1. solute W at the Σ11 (332) [1-10] symmetric tilt boundary of a bcc Mo bicrystal, solute in place of Mo, solute density per area 4.3 nm⁻²: r2SCAN (remark: the solute's site lies off the boundary plane) minimum W-Mo distance 2.71 Å, W solute Bader net charge -0.18 e, expansion normal to the boundary relative to the clean boundary 0.00 Å